Calculated properties

With r2SCAN, we obtain for La<sub>3</sub>AuIn<sub>3</sub> [C2/m] an enthalpy of formation of -0.71 eV per atom. Calculations on Cs<sub>2</sub>HgSeBr<sub>6</sub> [I4/mmm] with r²SCAN+rVV10 yield an electron DOS mass m<sub>de</sub> of 1.3 m_0, a N<sub>c</sub> at 300 K of 3.9e+19 cm⁻³, an energy difference between the first and second conduction bands of 0.74 eV, a m<sub>h</sub>* of 0.81 m_0, a hole DOS mass m<sub>dh</sub> of 3.6 m_0 and an effective density of states for holes at T = 300 K of 1.7e+20 cm⁻³. Calculations on MoRh<sub>4</sub>Ir [Cmmm] with r2SCAN yield an average QTAIM charge of Mo of 1.14 e, an average QTAIM charge of Rh of -0.17 e and an average QTAIM charge of Ir of -0.47 e. With r2SCAN, we obtain for Y<sub>2</sub>FeCo<sub>2</sub> [Immm] a shortest Co–Co distance of 2.42 Å, a distance between the nearest iron and cobalt atoms of 2.44 Å and a distance between the nearest yttrium and cobalt atoms of 2.92 Å.